compound; functional; result
interface of Hg0.25Zn0.75S0.0625Te0.9375 with ZnTe on a (001) ZnTe substrate; HSE06 + SOC; "conduction band lineup (ZnTe measured from Hg0.25Zn0.75S0.0625Te0.9375) 0.620 eV; valence band lineup (Hg0.25Zn0.75S0.0625Te0.9375 measured from ZnTe) 0.147 eV; calculated bandgap of Hg0.25Zn0.75S0.0625Te0.9375 1.222 eV; calculated bandgap of ZnTe 1.989 eV"
interface of β-Al0.25In0.25Ga1.5O3 with β-AlIn0.5Ga0.5O3 on a (−201) β-Ga2O3 substrate; a dielectric-dependent hybrid + SOC; "conduction band lineup (β-AlIn0.5Ga0.5O3 measured from β-Al0.25In0.25Ga1.5O3) 0.187 eV; calculated bandgap of β-Al0.25In0.25Ga1.5O3 5.051 eV; calculated bandgap of β-AlIn0.5Ga0.5O3 5.128 eV"